First-principles data

PBEsol run on orthorhombic TaVN2 (space group Pmm2), -2% uniaxial strain along [100] finished: average DOS within approximately ±0.2 eV of the Fermi level = 0.113 states/eV per atom
GFN1-xTB (tight binding) run on monoclinic PbSi3C2Ge2 (space group Cm), +0.5% biaxial strain in the (001) plane finished: average DOS within approximately ±0.2 eV of the Fermi level = 0.193 states/eV per atom
PBEsol run on FeGa2S4 (iron thiogallate), sheet (remark: not the ground state) finished: average DOS within approximately ±0.2 eV of the Fermi level = 0.612 states/eV per atom, spin polarization ratio near the Fermi energy = -42.32 %, max. atomic spin moment ms = 3.091 μB
PBEsol run on tetragonal Sr2HfNbO6 (space group P4/mmm) finished: average DOS within approximately ±0.2 eV of the Fermi level = 0.226 states/eV per atom
PBE run on monoclinic Ta5NbN3 (space group Cm), +1% biaxial strain in the (001) plane finished: average DOS within approximately ±0.2 eV of the Fermi level = 0.370 states/eV per atom, strain energy = 3.361 meV per atom, mean in-plane stress (negative in compression) = 4.262 GPa
PBEsol run on tetragonal Nb2RuCu (space group P4/mmm), -3% uniaxial strain along [001] finished: average DOS within approximately ±0.2 eV of the Fermi level = 0.803 states/eV per atom, ⟨vF⟩ = 2.967 10⁵ m/s, strain energy = 4.573 meV per atom, axial stress under uniaxial loading (tensile positive) = -2.917 GPa
PBEsol run on tetragonal AgNiCu2 (space group P4mm) (remark: doubtful) finished: average DOS within approximately ±0.2 eV of the Fermi level = 0.519 states/eV per atom
r2SCAN run on hexagonal MoReS4 (space group P-6m2) finished: average DOS within approximately ±0.2 eV of the Fermi level = 0.396 states/eV per atom, spin polarization ratio near the Fermi energy = 58.84 %, max. atomic spin moment ms = 0.673 μB
PBE run on Fe4Co2PtNi (space group Amm2) finished: average DOS within approximately ±0.2 eV of the Fermi level = 0.818 states/eV per atom, spin polarization ratio near the Fermi energy = -61.91 %, max. atomic spin moment ms = 2.756 μB
LDA run on monoclinic VPtTe4 (space group C2/m), -0.75% uniaxial strain along [001] finished: average DOS within approximately ±0.2 eV of the Fermi level = 0.610 states/eV per atom, spin polarization ratio near the Fermi energy = 44.62 %, max. atomic spin moment ms = 1.484 μB
PBEsol run on HgGaTe2 (space group R-3m) (remark: doubtful) finished: average DOS within approximately ±0.2 eV of the Fermi level = 0.234 states/eV per atom
PBEsol run on trigonal Pt2Pd3Ge2Si3 (space group P3m1), on the lattice of Pt2Ni3Ge2Si3 finished: average DOS within approximately ±0.2 eV of the Fermi level = 0.344 states/eV per atom
r2SCAN run on tetragonal RuMoN (space group P4/nmm) finished: average DOS within approximately ±0.2 eV of the Fermi level = 0.831 states/eV per atom
PBE run on tetragonal MgSnS2 (space group P4/mmm), on the lattice of MgSnSe2 finished: average DOS within approximately ±0.2 eV of the Fermi level = 0.047 states/eV per atom, shear modulus (VRH average) = 26.35 GPa, aggregate Young's modulus Y (VRH) = 62.91 GPa, single-crystal elastic constant C11 = 70.05 GPa, single-crystal elastic constant C12 = 16.70 GPa, single-crystal elastic constant C13 = 16.15 GPa
PBE run on orthorhombic TaNb2C3 (space group Immm) finished: average DOS within approximately ±0.2 eV of the Fermi level = 0.337 states/eV per atom
AM05 run on tetragonal Ni2CuZn3 (space group P4/mmm), -2% biaxial strain in the (110) plane finished: average DOS within approximately ±0.2 eV of the Fermi level = 0.358 states/eV per atom